| compound | system | theory | Ni-Al distance (additional bond between the two reactants) [Å] | Ni-Al Mayer bond order (additional bond between the two reactants) | total Hirshfeld charge on the first reactant's atoms [e] | net spin population on the first reactant's atoms |
|---|---|---|---|---|---|---|
| intermediate of the gas-phase ligand exchange Ni(acac)2 + AlH3 → NiH(acac) + AlH2(acac) | triplet, with both the old and the new bonds; acac: acetylacetonate | ωB97X-D3(BJ) | 2.69 | 0.24 | 0.13 | 1.93 |